Calculated properties

Within r2SCAN+rVV10, BaHgSe2 (Pnma) is found to have a density-of-states mass of the electrons of 0.26 mₑ, an electron mass in the lightest direction of 0.15 mₑ, an electron mass in the heaviest direction of 0.43 mₑ, an electrons' distance to the next band at their edge of 0.63 eV, a density-of-states mass of the holes of 0.83 mₑ and a hole mass in the lightest direction of 0.22 mₑ.
Within r2SCAN+rVV10, trigonal CdSnTeO<sub>6</sub> (P312, #149) is found to have a density-of-states mass of the electrons of 0.27 mₑ, an electron mass in the lightest direction of 0.26 mₑ, an electron mass in the heaviest direction of 0.30 mₑ, an electrons' distance to the next band at their edge of 4.27 eV, a density-of-states mass of the holes of 6.00 mₑ and a hole mass in the lightest direction of 2.02 mₑ.
rhombohedral KYS<sub>2</sub> (R-3m, #166) was studied in r²SCAN, where its density-of-states mass of the electrons equals 1.48 mₑ, its electron mass in the lightest direction equals 0.53 mₑ, its electron mass in the heaviest direction equals 0.77 mₑ, its electrons' distance to the next band at their edge equals 2.78 eV, its density-of-states mass of the holes equals 1.80 mₑ and its hole mass in the lightest direction equals 0.65 mₑ.
Within r²SCAN, mixed-valence perovskite CsAuI<sub>3</sub> is found to have a density-of-states mass of the electrons of 1.635 mₑ, an electron mass in the lightest direction of 0.184 mₑ, an electrons' distance to the next band at their edge of 2.26 eV, a density-of-states mass of the holes of 1.488 mₑ, a hole mass in the lightest direction of 0.192 mₑ and a hole mass in the heaviest direction of 5.602 mₑ.
scheelite-type yttrium orthoarsenate was studied in r²SCAN, where its density-of-states mass of the electrons equals 0.53 mₑ, its electron mass in the lightest direction equals 0.51 mₑ, its electron mass in the heaviest direction equals 0.59 mₑ, its electrons' distance to the next band at their edge equals 1.41 eV, its density-of-states mass of the holes equals 7.86 mₑ and its hole mass in the lightest direction equals 2.95 mₑ.
Within r²SCAN, orthorhombic NaCdAs (Pca2<sub>1</sub>, #29) is found to have a density-of-states mass of the electrons of 0.11 mₑ, an electron mass in the lightest direction of 0.09 mₑ, an electron mass in the heaviest direction of 0.14 mₑ, an electrons' distance to the next band at their edge of 0.55 eV, a density-of-states mass of the holes of 0.74 mₑ and a hole mass in the lightest direction of 0.30 mₑ.
monoclinic Bi<sub>4</sub>SI<sub>2</sub> (C2/m, #12) was studied in r2SCAN+D4, where its density-of-states mass of the electrons equals 0.14 mₑ, its electrons' least distance to the next band, among the states near their edge equals 0.54 eV, its electron mass in the lightest direction equals 0.13 mₑ, its electron mass in the heaviest direction equals 0.25 mₑ, its electrons' distance to the next band at their edge equals 0.63 eV and its density-of-states mass of the holes equals 0.21 mₑ.
Within r²SCAN, alpha-V2O5 (Pmmn) is found to have a density-of-states mass of the electrons of 3.50 mₑ, an electron mass in the lightest direction of 1.89 mₑ, an electron mass in the heaviest direction of 8.27 mₑ, an electrons' distance to the next band at their edge of 0.17 eV, a density-of-states mass of the holes of 7.05 mₑ and a hole mass in the lightest direction of 1.52 mₑ.
tetragonal Rb<sub>2</sub>MnBr<sub>4</sub> (I4/mmm, #139) was studied in r2SCAN+U+rVV10, where its density-of-states mass of the electrons equals 0.51 mₑ, its electrons' least distance to the next band, among the states near their edge equals 0.18 eV, its electron mass in the lightest direction equals 0.39 mₑ, its electron mass in the heaviest direction equals 1.13 mₑ, its electrons' distance to the next band at their edge equals 0.28 eV and its density-of-states mass of the holes equals 2.90 mₑ.
Within r²SCAN, triclinic AgP<sub>6</sub>I (P-1, #2) is found to have a density-of-states mass of the electrons of 0.46 mₑ, an electron mass in the lightest direction of 0.22 mₑ, an electron mass in the heaviest direction of 1.23 mₑ, an electrons' distance to the next band at their edge of 0.32 eV, a density-of-states mass of the holes of 2.02 mₑ and a hole mass in the lightest direction of 0.23 mₑ.
tetragonal Rb<sub>2</sub>AgPdCl<sub>5</sub> (P4/mmm, #123) was studied in r²SCAN, where its density-of-states mass of the electrons equals 0.505 mₑ, its electron mass in the lightest direction equals 0.512 mₑ, its electron mass in the heaviest direction equals 0.526 mₑ, its electrons' distance to the next band at their edge equals 4.66 eV, its density-of-states mass of the holes equals 0.982 mₑ and its hole mass in the lightest direction equals 0.435 mₑ.
Within r2SCAN+D4, chalcopyrite silver selenogallate is found to have a density-of-states mass of the electrons of 0.11 mₑ, an electrons' least distance to the next band, among the states near their edge of 1.80 eV, an electron mass in the lightest direction of 0.10 mₑ, an electron mass in the heaviest direction of 0.12 mₑ, an electrons' distance to the next band at their edge of 1.88 eV and a density-of-states mass of the holes of 0.67 mₑ.